r2SCAN+rVV10 gives the reaction HfCp(NMe2)3 → Hf(NMe2)3* + C5H5* (HfCp(NMe2)3 = (cyclopentadienyl)tris(dimethylamido)hafnium) on Cu (111), bare (cell footprint 0.88 nm²) (remark: crowded by its periodic images) a Bader charge of the reacting Cu atom at the transition state of 0.10 e and a Bader charge of the reacting Hf atom at the transition state of 2.26 e.